beta-tungsten diphosphide (+2.25% shear, axes [001] and [100]) was studied in HSE06, where its density of electronic states g(E) within roughly 0.2 eV on either side of the Fermi level equals 0.120 states/eV per atom. Within SOGGA11, ordered LuSe0.8S0.2 (space group I4/mmm) is found to have a density of electronic states g(E) within roughly 0.2 eV on either side of the Fermi level of 0.463 states/eV per atom. Within WC, Co5Pd (space group P-3m1) is found to have a density of electronic states g(E) within roughly 0.2 eV on either side of the Fermi level of 1.089 states/eV per atom, a spin polarization near the Fermi level of -71.07 % and a maximum local spin moment of 1.726 μ_B. Mn3Cu (space group Pmmn) (uniaxial strain ε = -1.5% along [001]) was studied in r²SCAN (remark: doubtful), where its density of electronic states g(E) within roughly 0.2 eV on either side of the Fermi level equals 0.766 states/eV per atom, its spin polarization near the Fermi level equals -35.41 % and its maximum local spin moment equals 2.870 μ_B. DyCoAl2 (space group Cmcm) was studied in PBEsol+SOC, where its density of electronic states g(E) within roughly 0.2 eV on either side of the Fermi level equals 2.227 states/eV per atom, its maximum local spin moment equals 4.594 μ_B and its maximum magnitude of the site-projected orbital moment equals 2.826 μ_B. Cu2TiN2 (space group P-3m1) was studied in LDA, where its density of electronic states g(E) within roughly 0.2 eV on either side of the Fermi level equals 0.159 states/eV per atom, its Hill-averaged shear modulus G_H equals 103.2 GPa, its aggregate Young's modulus Y (VRH) equals 267.1 GPa, its single-crystal elastic constant C11 equals 409.8 GPa, its single-crystal elastic constant C12 equals 142.8 GPa and its single-crystal elastic constant C13 equals 158.9 GPa. Within HSE06, Sr2Au3Ag4 (space group Fmmm) (uniaxial strain ε = +1.5% along [001]) is found to have a density of electronic states g(E) within roughly 0.2 eV on either side of the Fermi level of 0.301 states/eV per atom, an energy relative to the unstrained structure of 1.181 meV atom⁻¹ and a uniaxial stress (tension positive) of 1.045 GPa. NiAgCu6 (space group Pmm2) (-1% (010) biaxial strain) was studied in r2SCAN+SOC, where its density of electronic states g(E) within roughly 0.2 eV on either side of the Fermi level equals 0.390 states/eV per atom. Within HSE06, Ca2Rh3Pt (space group R-3m) is found to have a density of electronic states g(E) within roughly 0.2 eV on either side of the Fermi level of 0.377 states/eV per atom. Within LDA, WCoNi2 (space group I4/mmm) (remark: doubtful: the average over energy may be far from the value at the Fermi level itself, and can even change the other way) is found to have a density of electronic states g(E) within roughly 0.2 eV on either side of the Fermi level of 0.763 states/eV per atom. Within HSEsol, CsCl-type rhodium aluminide (-1% (110) biaxial strain) is found to have a density of electronic states g(E) within roughly 0.2 eV on either side of the Fermi level of 0.167 states/eV per atom and a mean magnitude of the group velocity on the Fermi surface of 8.360 10⁵ m/s. Within r2SCAN+rVV10, SeTe (space group C2/m) (-1% biaxial strain in the (001) plane) is found to have a density of electronic states g(E) within roughly 0.2 eV on either side of the Fermi level of 0.260 states/eV per atom and a mean magnitude of the group velocity on the Fermi surface of 8.152 10⁵ m/s.